Calculated properties

We ran EAM (force field) on MoTa [No. 65] (ε_biax = +0.75% in the (100) plane) and found that its cell volume per atom is 16.8 A^3/atom.
We ran PET-OMat-S (machine-learned potential) on AlCdCuSc [No. 216] and found that its enthalpy of formation is -0.20 eV/atom.
We ran SCAN on CSi₂O₆ [No. 21] (remark: doubtful: it includes the strain energy of another functional's geometry) and found that its enthalpy of formation is -2.31 eV/atom.
When bulk Janus 3R-MoSSe is calculated with GFN1-xTB (tight binding) (remark: doubtful: it relaxed to a cell whose proportions differ from the given one's by over 8%), the effective mass of electrons is 0.88 m_e.
When a 2D sheet of VHf₃Se₈ is calculated with r2SCAN (remark: doubtful), the work function Φ is 5.35 eV.
We ran r2SCAN on spinel CdY₂S₄ [No. 227] (ε_biax = +0.5% in the (001) plane) and found that its hole effective mass (harmonic mean over directions) is 0.657 m_e, its strain energy is 0.302 meV/atom and its average of the two in-plane principal stresses (tension taken as positive) is 0.382 GPa.
We ran r2SCAN on CsCl-type AlRu and found that its DOS within ~0.2 eV of E_F is 0.759 states/eV per atom and its Fermi velocity averaged over the Fermi surface is 5.806 10⁵ m/s.
We ran PBE on Mg3ZnS4 [Pm-3m] (-2.25% biaxial strain in the (001) plane, other dimensions held) and found that its computed minimum vertical band gap is 0.405 eV.
When MoW₃S₂Te₆ [No. 6] (-3.6% uniaxial strain parallel to [100]) is calculated with rev-vdW-DF2, the DOS within ~0.4 eV of E_F is 0.264 states/eV per atom, the strain energy is 13.83 meV/atom and the σ_uniaxial (tensile > 0) is -5.177 GPa.
When Pb₃ZnO₄ [No. 107] is calculated with optB88-vdW, the lowest zone-center optical phonon frequency (negative if imaginary) is 67.35 cm⁻¹.
We ran PBE on Sn₂CdCa [No. 123] (ε_biax = -1.2% in the (001) plane) and found that its computed band-gap energy is 0.00 eV.
When CaNaAsO₄ [No. 62] (ε_biax = +4.5% in the (001) plane) is calculated with PBE, the distance from O to its farthest first-shell neighbor is 1.735 Å and the relative change in the (001) interplanar spacing is -3.050 %.